* InGaZnO4 quenched into the amorphous state at 270 K ps⁻¹, O atom (bonded to 1 Ga and 2 Zn; to 1 In, 1 Ga and 1 Zn without the defect; 3.63 Å from the defect) at interstitial H (charge -1; as a hydroxyl; nearest metals Zn at 2.5 Å, Ga at 2.8 Å, In at 2.9 Å, Zn at 3.0 Å and Ga at 3.1 Å): LAK on r2SCAN geometries (remark: such values missed their lab check; a learned potential made the glass; metals trap two of the electrons, and in HSE06 such forms are almost never as stable as charge +1; includes a lasting rearrangement of the glass; the sign means little, as η is near 1) quadrupole coupling C_Q of ¹⁷O -4.61 MHz